Simulation summary

* SrBiO2Cl (010) [P2_1/m], 4.2 Å thick: r2SCAN+D4 surface energy 0.6 J/m2
* Sc3SiSe2 (010) [C2/c], 11.4 Å thick: r2SCAN+SOC (remark: doubtful: it includes the strain energy of another functional's geometry) surface energy 1.6 J/m2
* HfNbAu [P4/nmm], (100) surface, 8.5 Å film: PBEsol surface energy 2.3 J/m2
* LaRhPdGa2 [P4/nmm], (100) surface, 8.7 Å film: PET-OMat-S (machine-learned potential) surface energy 1.1 J/m2
* In3AlP4 (11-20) [R-3m], 3.8 Å thick: r2SCAN+D4 surface energy 0.7 J/m2
* BaAu3Si (11-20) [R3m], 6.8 Å thick: LDA (remark: doubtful: it includes the strain energy of another functional's geometry) surface energy 1.3 J/m2
* Pd4Au4Ag [I4/mmm], (100) surface, 12.7 Å film: rev-vdW-DF2 (remark: doubtful: it includes the strain energy of another functional's geometry) surface energy 1.7 J/m2
* MnPt2Al4 [R-3m], (10-11) surface, 10.8 Å film: r²SCAN (remark: doubtful) surface energy 1.8 J/m2
* PtIn2 (101) [I4/mcm], 6.4 Å thick: PBEsol surface energy 0.9 J/m2
* MgGa (11-20) [P-6m2], 4.7 Å thick: vdW-DF2 (remark: doubtful: it includes the strain energy of another functional's geometry) surface energy 0.4 J/m2
* Ti3N (10-10) [R-3c], 7.3 Å thick: LDA (remark: doubtful: it includes the strain energy of another functional's geometry) surface energy 2.7 J/m2
* La2PtPd2 (001) [Immm], 8.0 Å thick: HSE12s+SOC (remark: doubtful: it includes the strain energy of another functional's geometry) surface energy 1.4 J/m2
* Mg2PdAl (0001) [P6_3/mmc], 12.9 Å thick: PBEsol surface energy 0.9 J/m2
* La6Al7 (10-11) [R-3m], 5.0 Å thick: r2SCAN+rVV10 surface energy 1.1 J/m2
* Ba2H3I (11-20) [P-3m1], 8.9 Å thick: PET-OMAD-S (machine-learned potential) surface energy 0.4 J/m2
* Mg3HfNi4 (110) [P4/mmm], 4.3 Å thick: MACE-MPA-0 (machine-learned potential) surface energy 1.1 J/m2
* La2Rh2Au (100) [P4/mbm], 7.4 Å thick: r2SCAN+D3(BJ) surface energy 1.4 J/m2
* Hg3ZnSe2Te2 [R3m], (11-20) surface, 4.4 Å film: AM05 (remark: doubtful: it includes the strain energy of another functional's geometry) surface energy 0.1 J/m2
* Ir2Rh7 [P-31m], (11-20) surface, 9.3 Å film: HSE06 (remark: doubtful: it includes the strain energy of another functional's geometry) surface energy 2.7 J/m2
* Si2C (100) [I-4m2], 9.7 Å thick: MS0 (remark: doubtful: it includes the strain energy of another functional's geometry) surface energy 1.6 J/m2
* Au5Ag2 (001) [C2/c], 3.7 Å thick: PET-MAD-S 1.6 (machine-learned potential) surface energy 1.0 J/m2
* BaAg5Zn2 (100) [Immm], 10.4 Å thick: HSE06 (remark: doubtful: it includes the strain energy of another functional's geometry) surface energy 0.6 J/m2
* HfZrW2C4 [C2/m], (010) surface, 7.9 Å film: PET-MAD-S 1.6 (machine-learned potential) surface energy 3.1 J/m2
* Sc4Pt2AuAg (11-20) [R-3m], 11.7 Å thick: r²SCAN surface energy 1.2 J/m2
* LaRhNiAl2 (100) [P4/nmm], 8.5 Å thick: r²SCAN surface energy 1.5 J/m2
* Ti2NbIn (001) [Cmcm], 7.1 Å thick: HSE12s (remark: doubtful: it includes the strain energy of another functional's geometry) surface energy 2.1 J/m2
* Ba2CaTeO6 [Fm-3m], (110) surface, 11.8 Å film: r2SCAN+SOC (remark: doubtful: it includes the strain energy of another functional's geometry) surface energy 1.2 J/m2
* Y3RhPd2InSn2 [Amm2], (010) surface, 13.3 Å film: r²SCAN surface energy 1.3 J/m2
* ZrAg4 (110) [I4/m], 9.2 Å thick: HSE06 (remark: doubtful: it includes the strain energy of another functional's geometry) surface energy 1.2 J/m2
* Po (311) [Pm-3m], 7.0 Å thick: PBEsol surface energy 0.4 J/m2
* Hf2Pt2InSb (110) [I-42d], 6.7 Å thick: r2SCAN+D3(BJ) surface energy 2.1 J/m2
* NaLi2Sb (110) [Fm-3m], 12.0 Å thick: HISS+SOC (remark: doubtful: it includes the strain energy of another functional's geometry) surface energy 0.5 J/m2